Computed values

Crystal & Space group & Method & ΔHf [eV per atom] \\
\hline
monoclinic PbSnSTe & #11 & vdW-DF-cx & -0.47 \\
rhombohedral ordered HgSe0.6Te0.4 & #160 & r²SCAN & -0.22 \\
trigonal Sn3S2Se4 & #156 & rVV10 & -0.36 \\
CsInS2 & R-3m & LAK & -1.15 \\